DFT results

- BeHg2Zn2Te5 (space group R3m): HISS calculated band gap 1.28 eV
- Ca2AgGa (space group P4/mmm): DFT-LDA formation energy -0.40 eV per atom
- Ir3Ga (space group P4/mmm): v2-sregTM density of states within about 0.2 eV of the Fermi level 0.823 states/eV per atom, mean Fermi velocity 4.415 10⁵ m/s
- bismuth oxyselenide (Bi2O2Se) (space group I4/mmm), [100] axis strained by +1%, remaining dimensions unchanged: AM05 energy relative to the unstrained cell 0.820 meV/atom, uniaxial stress, positive in tension 1.594 GPa